- TiSc$_{2}$SrO$_{6}$ [R32]: PBE formation energy -3.09 eV atom⁻¹
- In$_{3}$TlPAs$_{3}$ [Amm2]: PET-MAD-S 1.6 (machine-learned potential) formation energy -0.26 eV atom⁻¹
- LaFe4P12 [Im-3]: LDA formation energy -0.82 eV atom⁻¹
- Pt$_{3}$Rh$_{2}$Fe$_{2}$Ti [Ibam]: PBE formation energy -0.39 eV atom⁻¹
- In$_{4}$N$_{3}$Sb [P3m1]: optB88-vdW formation energy -0.01 eV atom⁻¹
- ordered InP$_{0.25}$As$_{0.75}$ [R3m]: PBEsol formation energy -0.19 eV atom⁻¹
- SrGeTeS$_{6}$ [P$\bar{3}$1m]: PET-OMAD-S (machine-learned potential) formation energy -0.34 eV atom⁻¹
- ordered PbS$_{0.25}$Se$_{0.25}$Te$_{0.5}$ [Pmm2]: r²SCAN formation energy -0.57 eV atom⁻¹
- HgNaAs [P4/nmm]: SevenNet-0 (machine-learned potential) (remark: doubtful: it relaxed to a cell whose proportions differ from the given one's by over 8%) formation energy -0.19 eV atom⁻¹
- Sn3PtTe8 [P-3m1]: LDA formation energy -0.18 eV atom⁻¹
- ordered CoGe$_{0.25}$Si$_{0.75}$ [Pm]: revPBE formation energy -0.36 eV atom⁻¹
- Ta$_{2}$Hf$_{3}$ [P3m1]: MACE-MPA-0 (machine-learned potential) formation energy 0.17 eV atom⁻¹
- ordered K$_{0.5}$Li$_{0.5}$TaO$_{3}$ [R32]: PBE formation energy -2.60 eV atom⁻¹
- ordered TiSi$_{0.5}$Ge$_{0.5}$ [Pmmm]: PET-OMAD-S (machine-learned potential) formation energy -0.57 eV atom⁻¹
- GaVO4 [Cmmm]: AM05 (remark: doubtful: it includes the strain energy of another functional's geometry) formation energy -2.17 eV atom⁻¹
- CoV$_{2}$InH$_{6}$ [Amm2]: LDA formation energy -0.06 eV atom⁻¹
- ZnCdGeO3 [P4mm]: rev-vdW-DF2 formation energy -0.97 eV atom⁻¹
- ordered GaAs$_{0.5}$Sb$_{0.5}$ [Pmm2]: PBEsol formation energy 0.02 eV atom⁻¹
- ordered SrHf$_{0.5}$Ti$_{0.5}$O$_{3}$ [P4/m]: MACE-MPA-0+D3(BJ) (machine-learned potential) formation energy -3.50 eV atom⁻¹
- Ir$_{3}$PtSiGe$_{3}$ [Pm]: PBEsol (remark: doubtful: it includes the strain energy of another functional's geometry) formation energy -0.49 eV atom⁻¹
- SnTiSr$_{2}$O$_{6}$ [C2/m]: LDA formation energy -3.17 eV atom⁻¹
- ordered K$_{0.5}$Na$_{1.5}$CrF$_{6}$ [P$\bar{4}$m2]: PBE+U formation energy -2.86 eV atom⁻¹
- Fe$_{4}$Ir$_{4}$La$_{3}$B$_{6}$ [Fmm2]: r²SCAN (remark: doubtful: it includes the strain energy of another functional's geometry) formation energy -0.47 eV atom⁻¹
- PdCoRu$_{2}$Si$_{8}$ [R$\bar{3}$m]: PBE formation energy -0.31 eV atom⁻¹
- MgSrBr$_{4}$ [P4/mmm]: r²SCAN formation energy -1.96 eV atom⁻¹
- MnP-type CrP [Pnma]: PBEsol formation energy -0.65 eV atom⁻¹; vs expt.: formation enthalpy -106.7 kJ/mol (298 K, relative to red phosphorus)
- Zr$_{3}$Si$_{5}$C$_{4}$Ge$_{4}$ [Pm]: PET-OMAD-S (machine-learned potential) formation energy -0.08 eV atom⁻¹
- InAl3O6 [R-3], R-3 order with 12% unlike pairs: PBE formation energy -2.60 eV atom⁻¹
- SnAlMn [P4/nmm]: PBEsol formation energy -0.09 eV atom⁻¹
- ordered CuS$_{0.8}$Se$_{0.2}$ [R3m]: LDA (remark: doubtful: it includes the strain energy of another functional's geometry) formation energy -0.20 eV atom⁻¹
- Cu$_{2}$MgSe$_{2}$ [P$\bar{4}$m2]: rSCAN formation energy -0.58 eV atom⁻¹
- ordered NiIn$_{0.25}$Ga$_{0.25}$Al$_{0.5}$ [Pmmm]: r²SCAN (remark: doubtful: it includes the strain energy of another functional's geometry) formation energy -0.44 eV atom⁻¹